- Cu<sub>2</sub>RuSiSe<sub>4</sub>(102) surface in I-42m: r²SCAN workfunction 5.15 eV
- LaIr2B2 in Fddd, (011) surface: r²SCAN workfunction 2.59 eV
- Mn<sub>6</sub>Ni<sub>5</sub>CuAl<sub>4</sub>(11-20) surface in R3m: r²SCAN workfunction 4.59 eV
- Bi<sub>2</sub>Mn<sub>3</sub>InO<sub>11</sub>(111) surface in Pn-3: r²SCAN workfunction 6.26 eV
- HfTe<sub>3</sub>(001) surface in P2<sub>1</sub>/m: vdW-DF-cx workfunction 4.96 eV
- CaFeO3 in P21/c, (010) surface: r²SCAN workfunction 5.80 eV
- Zr<sub>4</sub>TiGe<sub>3</sub>(101) surface in I4/mcm: r²SCAN workfunction 3.62 eV
- Zr<sub>2</sub>GeSiSe<sub>2</sub>(001) surface in P-4m2: r²SCAN workfunction 4.82 eV
- ReTc<sub>3</sub>O(0001) surface in P-3m1: r²SCAN workfunction 7.25 eV
- ScHf<sub>2</sub>Ti<sub>6</sub>N<sub>9</sub>(01-18) surface in R-3m: r²SCAN workfunction 3.26 eV
- Pd<sub>3</sub>Cu<sub>21</sub>Ag<sub>2</sub>Au<sub>10</sub>(001) surface in C2/m: PBEsol workfunction 4.90 eV
- SnGe<sub>2</sub>(103) surface in I4<sub>1</sub>/amd: r²SCAN workfunction 4.97 eV
- ThRu2P2 in Pnma, (100) surface: r²SCAN workfunction 4.72 eV
- Co5Ge in Cmme, (312) surface: r²SCAN workfunction 4.73 eV
- HfCuAu(001) surface in P4/nmm: r²SCAN workfunction 5.20 eV
- Nb<sub>2</sub>O<sub>3</sub>(01-12) surface in R-3c: r²SCAN workfunction 3.40 eV
- Pd3Ag in Pm-3m, (221) surface: r²SCAN workfunction 4.80 eV
- PbBi<sub>3</sub>Te<sub>6</sub>(0001) surface in R-3m: r2SCAN+rVV10 workfunction 5.45 eV
- LuNi(111) surface in Cmcm, nonmagnetic calculation: r²SCAN workfunction 3.60 eV
- PrNiB in P4/nmm, (001) surface, no spin: r²SCAN workfunction 3.13 eV
- MnCo<sub>8</sub>(301) surface in I4/mmm: r²SCAN workfunction 4.87 eV
- PaV<sub>2</sub>Si<sub>2</sub>C(103) surface in P4/mmm: PBEsol workfunction 3.57 eV
- Mo<sub>3</sub>PtN(310) surface in Pm-3m: r²SCAN workfunction 4.15 eV
- Rh<sub>5</sub>Zn<sub>2</sub>In<sub>5</sub>(100) surface in Pmn2<sub>1</sub>: r2SCAN+rVV10 workfunction 4.52 eV
- Nd<sub>2</sub>Ni<sub>2</sub>Sn(011) surface in Immm, nonmagnetic calculation: r²SCAN workfunction 2.63 eV
- TiW2Cd in P4/nmm, (001) surface: r²SCAN workfunction 3.79 eV
- KWO<sub>3</sub>(110) surface in Pm-3m: r²SCAN workfunction 3.54 eV
- 2H-NbTe<sub>2</sub>(0001) surface: rev-vdW-DF2 workfunction 5.33 eV
- Sc<sub>8</sub>Co<sub>2</sub>Ru(51-1) surface in C2/m, nonmagnetic calculation: r2SCAN+rVV10 workfunction 3.45 eV
- Zr<sub>11</sub>N<sub>12</sub>(0001) surface in P-3m1: PBEsol workfunction 5.93 eV
- La4Cu2Te3 in C2/m, (20-3) surface: PBEsol workfunction 3.12 eV
- Ti<sub>2</sub>WNi(221) surface in Fm-3m, nonmagnetic calculation: r²SCAN workfunction 4.07 eV